Calculated properties

When Mo₅Al₂C₂N in R-3m (external pressure of 15 GPa) is calculated with DFT-PBEsol, the volume is 11.8 Å³/atom.

We ran DFT-HSE06 on Tl₂CaPbBr₆ in Fm-3m and found that its m_e* is 0.55 mₑ.

When Hf₅Se₄ in I4/m is calculated with PET-OMat-S (machine-learned potential), the incompressibility is 89 GPa.

We ran TM on RbTlSc₂S₄ in P-6m2 and found that its m_h* (harmonic average over directions) is 0.757 mₑ.

When cadmium hafnate (CdHfO₃) in R32 (ordered, space group R3, 12% unlike pairs) is calculated with DFT-PBEsol, the E − E(R-3 ordering) is 155.0 meV atom⁻¹.

When CsKTeF₆ in P312 (+1.2% [0001]/[11-20] shear strain) is calculated with DD-RSH-CAM, the strong optical absorption onset E_onset at 10 μm⁻¹ is 8.502 eV, the R(589 nm) is 2.753 %, the refractive index at a wavelength of 589 nm is 1.398, the imaginary refractive index (589 nm) is 0.000, the refractive index at a wavelength of 193 nm is 1.509 and the imaginary refractive index (193 nm) is 0.000.

When La4RuZn3 in Pmm2 is calculated with HSEsol, the volume is 25.7 Å³/atom.

When TaWSi₂ in R-3m is calculated with DFT-PBEsol, the volume is 16.0 Å³/atom.

We ran DFT-PBEsol on Pd12AuSn3 in P4/mmm (-2% uniaxial strain along [001]) and found that its mean density of states in a window of roughly ±0.4 eV centred on E_F is 0.709 states/eV per atom, its E_strain is 1.803 meV atom⁻¹ and its uniaxial stress (tension positive) is -1.761 GPa.

When Ca₂In₆Cd in P-3m1 is calculated with DFT-r2SCAN, the formation energy is -0.35 eV per atom.

When Ba₃Y₂MoO₉ in P-3m1 is calculated with revTPSS (remark: doubtful), the m_e* is 0.91 mₑ.

We ran DFT-r2SCAN on Mg₃MnN₂O in P4/mmm and found that its formation energy is -1.29 eV per atom.

We ran DFT-PBEsol on K₂FeSe₂O₆ in R-3m and found that its elastic stiffness coefficient c44 is 11.58 GPa, its maximum local spin moment is 3.484 μ_B, its ν (Hill average) is 0.320, its longitudinal sound velocity v_l (polycrystalline) is 4.729 km/s, its v_t (polycrystal) is 2.435 km/s and its Debye temperature from elastic constants is 330.2 K.

We ran WC on Hf₄B₂GeZn in P-6m2 (same cell size and shape as Hf₄C₂GeZn) and found that its mean density of states in a window of roughly ±0.2 eV centred on E_F is 0.572 states/eV per atom.

We ran DFT-PBEsol on InAl₃SbAs₃ in P1 and found that its formation energy is -0.28 eV per atom.

We ran DFT (LDA) on Li₄FeP₂ in Immm and found that its K_u is 2.766 MJ/m³, its orbital moment m_orb of the most strongly magnetic element is 0.249 μ_B, its ν (Hill average) is 0.303, its longitudinal sound velocity v_l (polycrystalline) is 3.981 km/s, its v_t (polycrystal) is 2.115 km/s and its Debye temperature from elastic constants is 262.8 K.